First-principles data

Formula & Space group & Method & Calculated bandgap energy [eV] & experiment \\
\hline
Sb2O5 & C2/c & HSE06 & 2.33 & Sb2O5 (phase not stated): band gap 3.0 eV (anodic passive film on the metal) \\